Calculations on Hf$_{3}$TaAl$_{2}$C$_{2}$ (P$\bar{3}$m1) (ordered, space group P$\bar{3}$m1, 17% unlike pairs) with LAK (remark: doubtful: it includes the strain energy of another functional's geometry) yield an energy per atom referenced to the P3m1 atomic arrangement of 0.151 meV atom⁻¹.
Calculations on Li$_{2}$UO$_{4}$ (lithium uranate) (Cmmm) with r²SCAN50 yield a calculated direct band gap of 7.715 eV.
With DFT (PBEsol), we obtain for Ba$_{4}$PtPd (C2/m) (remark: without LO-TO splitting) a highest-frequency Γ mode without LO–TO splitting of 107 1/cm.
With PET-MAD-S 1.6 (machine-learned potential), we obtain for Ru$_{4}$PtGa$_{5}$ (P4/mmm) a shear modulus (VRH average) of 72.68 GPa, a Young's modulus E in the Hill approximation of 193.0 GPa, an elastic modulus C$_{11}$ of 270.4 GPa, an elastic modulus C$_{12}$ of 156.0 GPa, an elastic modulus C$_{13}$ of 132.8 GPa and an elastic modulus C$_{33}$ of 296.1 GPa.
With DFT (PBEsol), we obtain for B27 titanium monosilicide (+4.5% [010]/[001] shear strain) a DOS within ~0.2 eV of E$_{F}$ of 0.305 states/eV per atom, an elastic strain energy of 9.068 meV atom⁻¹ and a shear stress σ$_{s}$ of 4.421 GPa.
Calculations on Mn$_{3}$Al$_{2}$Ge (Cmmm) with rVV10 yield a cell volume per atom of 13.2 Å^3/atom.
Calculations on Zr$_{5}$Se$_{3}$S (Cm) with MACE-MPA-0 (machine-learned potential) yield a cell volume per atom of 22.0 Å^3/atom.
Calculations on La3Pt3Bi4 (I-43d) (+2% biaxial strain in the (001) plane) with r2SCAN meta-GGA yield a density ρ of 11.20 g/cc, a mean nearest-neighbour distance of 2.942 Å, a minimum first-shell distance around Bi of 2.861 Å, a first-shell Bi bond distance (max.) of 2.896 Å and an ε$_{zz}$ (z normal to the (001) plane) of -2.101 %.
Calculations on W$_{3}$Se$_{3}$S$_{2}$Te (Cm) (+4.5% [100]/[010] shear strain) with r²SCAN+D3(BJ) yield an average electron effective mass of 0.63 mₑ.
With HSE06 hybrid DFT, we obtain for In$_{5}$N$_{3}$As$_{2}$ (C2) a calculated E$_{gap}$ of 0.00 eV.
Calculations on Ni2Pd4Cu3In3 (P3m1) with AM05 yield a calculated E$_{gap}$ of 0.00 eV.
Calculations on Mg2In3MnS8 (R-3m) (at 0.5 GPa) with DFT (PBEsol) yield a cell volume per atom of 21.2 Å^3/atom.
Calculations on NbWB$_{2}$ (Amm2) with DFT (PBEsol) yield a DOS within ~0.2 eV of E$_{F}$ of 0.367 states/eV per atom and an average electron speed at the Fermi level of 5.948 10⁵ m/s.
Calculations on ZrTi$_{2}$W (P4/mmm) with DFT (PBEsol) yield a DOS within ~0.2 eV of E$_{F}$ of 1.545 states/eV per atom and an average electron speed at the Fermi level of 3.116 10⁵ m/s.
Calculations on Ta$_{2}$WSnS$_{8}$ (Cm) (at 2 GPa) with vdW-DF3-opt1 yield a DOS within ~0.4 eV of E$_{F}$ of 0.385 states/eV per atom.
With DFT (PBEsol), we obtain for K$_{2}$CaPbCl$_{6}$ (Fm$\bar{3}$m) a RI at 193 nm of 2.166, a k (193 nm) of 1.170, a n$_{avg}$ (long-wavelength limit, mean over directions) of 1.713 and a birefringence (n$_{e}$ − n$_{o}$) of 0.000.
With DFT (PBEsol), we obtain for AgHg$_{2}$GaTe$_{4}$ (I$\bar{4}$) a cell volume per atom of 32.1 Å^3/atom.
With mBEEF, we obtain for Ag2InAsS4 (Ama2) (remark: doubtful: it includes the strain energy of another functional's geometry) an energy per atom referenced to the I$\bar{4}$ atomic arrangement of -35.78 meV atom⁻¹.
Calculations on WTaPd$_{4}$ (P4/mmm) with PET-OMat-S (machine-learned potential) yield a lowest q = 0 optical phonon frequency ν$_{opt}$ (minus sign if imaginary) of 58.13 1/cm.
Calculations on V$_{3}$CoNi$_{2}$Si$_{3}$ (P3m1) with DFT (PBEsol) yield an enthalpy of formation of -0.14 eV/atom.
With PET-OMAD-S (machine-learned potential), we obtain for ZnSnAs$_{2}$ (zinc tin arsenide) (Amm2) an enthalpy of formation of -0.11 eV/atom. In the lab, ZnSnAs2 (I-42d) shows a formation enthalpy of -0.152 eV/atom.
With DFT (PBEsol), we obtain for Al6N3As2Bi (Cm) a cell volume per atom of 16.9 Å^3/atom.
With SG4, we obtain for CuS$_{2}$F (C222$_{1}$) a cell volume per atom of 15.3 Å^3/atom.
Calculations on SrHg$_{4}$Ge$_{3}$ (P4/mmm) with optB88-vdW yield a cell volume per atom of 24.9 Å^3/atom.